Simulation summary

MACE-MPA-0 (machine-learned potential) run on cubic CaLu2S4 [Fd-3m] finished: E_form = -2.07 eV atom⁻¹
PET-OMat-S (machine-learned potential) run on monoclinic Co6FeNi [Pm] finished: E_form = 0.01 eV atom⁻¹
LDA run on wurtzite GaSb finished: E_form = -0.13 eV atom⁻¹; vs measured: GaSb (zincblende, F-43m): formation enthalpy = -44 kJ/mol (298 K)
optB88-vdW run on Sr2ZrTiO6 [P4/mmm] (remark: doubtful: it includes the strain energy of another functional's geometry) finished: E_form = -3.63 eV atom⁻¹
LAK run on trigonal GeS2Se2Sn [P3m1] (remark: doubtful: it includes the strain energy of another functional's geometry) finished: E_form = -0.23 eV atom⁻¹
LDA run on monoclinic SeTe3W2 [Pm] (remark: doubtful: it includes the strain energy of another functional's geometry) finished: E_form = -0.16 eV atom⁻¹
PET-OMat-S (machine-learned potential) run on orthorhombic Ag5NiSn2 [Pmmn] finished: E_form = 0.02 eV atom⁻¹
PET-OMat-S (machine-learned potential) run on orthorhombic B2P3SbSc2 [Fmm2] finished: E_form = -0.19 eV atom⁻¹
SevenNet-0 (machine-learned potential) run on Be12Mn [I4/mmm] finished: E_form = -0.08 eV atom⁻¹
LDA run on Ag6InAu [P4/mmm] finished: E_form = -0.05 eV atom⁻¹
rVV10 run on trigonal Ge2In2O5 [P-3m1] finished: E_form = -1.22 eV atom⁻¹
PET-OMat-S (machine-learned potential) run on SnReS2Se2 [P3m1] (remark: doubtful: it includes the strain energy of another functional's geometry) finished: E_form = -0.06 eV atom⁻¹